Simulation summary

1. 2H-SnS2 (P-3m1), sheet, 3 layers: DFT-LDA energy of cleavage 0.22 J/m2
2. Br2 Cs1 K1(11-20) slab (R-3m, No. 166), d_slab = 5.0 Å: DFT (PBE) mean NN distance 3.244 Å, geometric slab thickness excluding atomic radii 2.649 Å, shortest interatomic distance 3.165 Å
3. Hf1 Se6 V1 Zr1 (P3m1, No. 156): DFT-LDA (remark: doubtful: it includes the strain energy of another functional's geometry) formation energy from the elements -0.79 eV atom⁻¹
4. C2 Si1 Ti1 (P3m1, No. 156), neutral C(Si) center (site 2 of 2), pure-element reservoirs, 32-atom supercell: PET-OMAD-S (machine-learned potential) formation energy 4.31 eV
5. ThCoSi3 (I4mm), (100) surface, 12.4 Å film: optB86b-vdW average DOS within approximately ±0.2 eV of the Fermi level 0.416 states/eV per atom
6. B2 PdCu (Pm-3m, No. 221): r2SCAN meta-GGA average Fermi velocity 4.333 10⁵ m/s
7. MoW3Te8, sheet: rSCAN average DOS within approximately ±0.4 eV of the Fermi level 0.191 states/eV per atom
8. diindium pentatelluride (In2Te5), ultrathin sheet: HSE06@PBE electron affinity (EA) 3.63 eV